First-principles data

When tetragonal Ba₄Mn₂ScSbO₁₀F (space group I4₁md) is calculated with r2SCAN meta-GGA, the modulus of elasticity in shear is 75 GPa and the tensile modulus is 187 GPa. We ran r2SCAN meta-GGA on monoclinic GdIn₃O₆ (space group P2₁/c) and found that its heat of formation is -2.3 eV/atom. When monoclinic FeScTaO₅ (space group P2₁) is calculated with r²SCAN+U, the magnetic energy difference ΔE = E_other − EFM (lowest-energy other order) is -1.6 meV per magnetic atom. We ran r2SCAN meta-GGA on tetragonal Ta₅Re₂Os₈Al₅ (space group I4/mmm) and found that its net spin moment is 0.0 μB per atom. We ran r2SCAN meta-GGA on tetragonal lead tetrafluoride (space group I4/mmm) and found that its crystal density is 6.41 g/cm3, its energy above the convex hull of competing phases is 20 meV atom⁻¹ and its cohesive energy is 3.30 eV/atom. Measurements on PbF4 (I4/mmm) find a density of 6.7 g/cm³ (tetragonal, 298 K) and a cohesive energy of 3.02 eV per atom (heats of formation). When tetragonal Fe₂Pd₃Si (space group P4/mmm) (double counting: fixed, bands: r2scan, kelvin: 600) is calculated with r²SCAN+DMFT at 600 K with a fixed double counting, paramagnetic, the energy gap from paramagnetic DMFT is 0.0 eV, the largest screened local moment along one axis from paramagnetic DMFT is 2.75 Bohr magnetons and the largest equal-time local moment ⟨m_z²⟩^(1/2) from dynamical mean-field theory (DMFT) is 2.89 Bohr magnetons. When tetragonal Sc₅Co₄Pd₆Al₄Sb (112) (space group I4̄) is calculated with r2SCAN meta-GGA, the surface energy is 1.7 J/m^2. When hexagonal Fe₃Ni₂Si₃ (space group P6₃/mcm) (double counting: fixed, bands: r2scan, kelvin: 600) is calculated with r²SCAN+DMFT at 600 K with a fixed double counting, paramagnetic, the energy gap from paramagnetic DMFT is 0.0 eV, the largest screened local moment along one axis from paramagnetic DMFT is 0.68 Bohr magnetons and the largest equal-time local moment ⟨m_z²⟩^(1/2) from dynamical mean-field theory (DMFT) is 1.84 Bohr magnetons. We ran r2SCAN meta-GGA on monoclinic BaZn₄O₅ (space group C2) and found that its mean atomic volume is 14 Å^3/atom. When hexagonal Zr₃Ta₂N₄ (space group P6₃/mmc) is calculated with DFT (PBEsol), the modulus of elasticity in shear is 142.6 GPa and the tensile modulus is 365 GPa. We ran r²SCAN+rVV10 on tetragonal Ag₂ZnSn (103) (space group P4/mmm) and found that its work function is 4.4 eV. We ran PBE0 on tetragonal Cu₃BeO₄ (space group P4₂/mmc) and found that its highest magnetic moment on any atom is 0.70 Bohr magnetons, its spontaneous magnetization is 0.00 T and its magnetic energy difference ΔE = E_other − EFM (lowest-energy other order) is -10 meV per magnetic atom. We ran r²SCAN+rVV10 on tetragonal RbMn₂AsTe (space group I4mm) and found that its crystal density is 4.88 g/cm3, its energy above the convex hull of competing phases is -13 meV atom⁻¹ and its cohesive energy is 3.43 eV/atom. When orthorhombic Sc₂Ir₂B (space group Pmmm) is calculated with r2SCAN meta-GGA, the heat of formation is -0.8 eV/atom. We ran r²SCAN+rVV10 on monoclinic MgGe₂Se₅ (space group C2) and found that its net spin moment is 0.0 μB per atom. We ran r²SCAN+U on CsFeO2 (space group I-42d) and found that its heat of formation is -1.8 eV/atom. When trigonal FePtIrTe₅ (space group P3m1) (element: Fe) is calculated with r2SCAN meta-GGA, the maximum isomer shift difference Δδ between ⁵⁷Fe sites is 0.00 mm/s and the ⁵⁷Fe Mössbauer quadrupole splitting ΔEQ is 0.69 mm/s. When LaCF (space group C2/m) is calculated with r²SCAN+rVV10, the heat of formation is -2.2 eV/atom. When monoclinic Cd₉Sb₄As₂ (space group C2/m) is calculated with HSE06+D3, the crystal density is 7.11 g/cm3. We ran r2SCAN meta-GGA on L12 Fe₃Ga and found that its heat of formation is -0.1 eV/atom. When hexagonal W₃SiN₅ (space group P6̄m2) is calculated with r2SCAN meta-GGA, the heat of formation is -0.4 eV/atom. When KNaNpO3 (space group P-1) is calculated with r2SCAN meta-GGA (remark: the magnetic order is undecided), the net spin moment is 0.5 μB per atom. We ran r2SCAN meta-GGA on CsAgF4 (space group I4/mcm) and found that its crystal density is 4.23 g/cm3, its energy above the convex hull of competing phases is 26 meV atom⁻¹ and its cohesive energy is 3.07 eV/atom. When the (001) surface of Li5BO4 (space group Pbca) is calculated with r2SCAN meta-GGA, the E_vac − E_VBM is 4.7 eV.